First-principles data

| formula | symmetry | case | method | calculated energy band gap [eV] |
|---|---|---|---|---|
| PtNi2Cu5 | I4/mmm | (100)-oriented surface, 9.0 Å film | r²SCAN | 0.00 |
| Pd6CuAl2 | Fmmm | (001)-oriented surface, 18.2 Å film | HSE06 | 0.00 |